Calculated properties

| Crystal | Case | Theory | Remark | Result |
|---|---|---|---|---|
| clean GaN(10-10) surface under −3.0% in-plane strain | neutral Al atom on Ga's site, surface cell area 1.24 nm² | HSE06-D3(BJ)//r2SCAN+rVV10 | r2SCAN+rVV10 missed its lab check | surface segregation energy from the 6th atomic layer, negative if favorable 0.39 eV; subsurface segregation energy from layer 6 to layer 2, negative if favored -0.07 eV; E_seg(6→3), negative = favourable 0.02 eV; energy change on moving the atom from the sixth to the fourth layer 0.00 eV |
| hydrogen-terminated Si(110) surface | neutral S atom on Si's site, surface cell area 1.25 nm² | HSE06-D3(BJ)//r2SCAN+rVV10 | r2SCAN+rVV10 missed its lab check; includes a rearrangement of the surface | surface segregation energy from the 6th atomic layer, negative if favorable -0.70 eV |